crystal	symmetry	case	method	remark	result
Y4Rh9Si5	R-3m	-	r2SCAN meta-GGA	-	a (hexagonal axes) 5.506 angstrom; c (hexagonal axes) 33.478 angstrom
periodic stack of TiO2 and SnO2 (101) layers sharing one rutile lattice	-	2 + 1 cation layers per period, relaxed at zero stress, P21/c, referred to the ideal rutile unit cell axes	GGA-PBEsol	not checked against measurements; the rutile cell can't hold a distortion that may lower it	lattice parameter a 4.665 angstrom; b-axis lattice constant 4.671 angstrom; cell length c 3.046 angstrom; formula-unit volume 33.19 Å3; max. cell-angle deviation from 90° 0.1 °
vacancy-compensated Ca-doped Pca2₁ HfO2, Ca on 3.12% of cation sites and vacancies on 1.56% of O sites	-	(111)-oriented film at 0% biaxial strain, single Hf31CaO63 special quasirandom structure	GGA-PBEsol	not checked against measurements	lattice parameter a 5.232 angstrom; b lattice parameter 5.024 angstrom; c-axis length 5.061 angstrom
yttrium-doped Al0.75Sc0.25N, hexagonal BN-like polymorph with planarity enforced, 4.17% cation-site doping	-	zero external stress, random alloy modelled by one Al34Sc12Y2N48 SQS	DFT-LDA	not checked against measurements	lattice parameter a 3.401 angstrom; c-axis length 4.256 angstrom
Y-doped rutile TiO2 with 2 Y replacing Ti and 1 O vacancy per 8 formula units	-	lowest arrangement found, (110) film clamped to the lattice of SnO2, space group Imm2, the ideal rutile cell's axes a ≤ b	DFT-LDA	not checked against measurements; for one orientation of the dopants	lattice parameter a 4.675 angstrom; b-axis lattice constant 4.675 angstrom; cell length c 3.197 angstrom; formula-unit volume 34.82 Å3; max. cell-angle deviation from 90° 4.6 °
vacancy-compensated Mg-doped Pca2₁ ZrO2, Mg on 3.12% of cation sites and vacancies on 1.56% of O sites	-	(001)-oriented film at -1% biaxial strain, single Zr31MgO63 special quasirandom structure	GGA-PBEsol	not checked against measurements	lattice parameter a 5.195 angstrom; b lattice parameter 4.998 angstrom; c-axis length 5.115 angstrom
wurtzite AlN with Mg on 16.7% of the cation sites and Ti on 16.7% of the cation sites	-	stress-free, one quasi-random Al32Mg8Ti8N48 cell	HSE06 hybrid DFT	not checked against measurements	lattice parameter a 3.186 angstrom; c-axis length 5.003 angstrom
polar orthorhombic (Pca21) HfO2 with Ta on 12.5% of the cation sites and compensating vacancies on 3.12% of the cation sites	-	stress-free, one quasi-random Hf27Ta4O64 cell	DFT-LDA	not checked against measurements	lattice parameter a 5.167 angstrom; b lattice parameter 4.952 angstrom; c-axis length 4.987 angstrom